First-principles data

[RPBE//r²SCAN+rVV10] otherwise clean Si(001) 2×1 surface with one Ge atom in the nearest equivalent outermost-layer site not bonded to the site, reaction H* + H* → H2(g) (recombinative desorption) at neighbouring atoms of two dimers in one row (Si-H and Si-H), in-plane supercell area 2.36 nm² (remark: not checked against measurements; a bare dimer is flat rather than buckled in some state): energy change of reaction, final state = separated products = 1.35 eV, ΔE(ads. products), pre-desorption reaction energy = 1.91 eV
[r2SCAN] Al₀.₆₇Sc₀.₃₃N in the flat-layer P6_3/mmc-type hexagonal structure (planarity imposed), 12.5% of cation sites occupied by Lu, stress-free, Al₂₆Sc₁₆Lu₆N₄₈ SQS supercell, one configuration (remark: not checked against measurements): lattice parameter a = 3.503 angstrom, lattice parameter c = 4.398 angstrom
[r²SCAN with semicore states] a-In–Ga–Zn–O with cation ratio In:Ga:Zn = 1:3:6, Zn atom (bonded to 5 O at 1.91 to 2.34 Å), defect-free quenched configuration #4 (remark: such values missed their lab check; a learned potential made the glass): electric quadrupole interaction constant C_Q(⁶⁷Zn) = -27.7 MHz
[PBEsol] Te replacing Cu at the Σ5 [001](210) symmetrical tilt boundary of fcc Cu, one Te per 0.14 nm² of grain boundary, 0 K tensile test along the boundary normal without Poisson contraction, 30-site bicrystal, smallest width 3.6 Å, boundary separation 12 Å, strain referenced to the pristine bicrystal length, tensile positive: normal component of stress at 0% extension = -12.8 GPa, normal component of stress at 3% extension = -5.7 GPa, normal component of stress at 6% extension = 0.1 GPa, normal component of stress at 9% extension = 4.6 GPa, normal component of stress at 12% extension = 8.0 GPa, normal component of stress at 15% extension = 10.5 GPa